Zn<sub>2</sub>Ga<sub>3</sub>Al<sub>6</sub> (space group #166)
functional: DFT (r2SCAN)
unscreened Drude plasma energy: 10.69 eV
energy of the lowest plasmon mode: 14.76 eV
localized surface plasmon resonance quality factor −ε<sub>1</sub>/ε<sub>2</sub> at 633 nm: 2.5
solar absorptance at zero transmittance: 9 %
daylight transmission at 10 nm thickness: 8 %
hyperbolic bandwidth: 0.00 eV

Mg<sub>2</sub>ScTaO<sub>6</sub> (space group #146)
functional: DFT (r2SCAN)
electron effective mass in the ab plane: 2.7 m_0
electron mass parallel to the c-axis: 3.6 m_0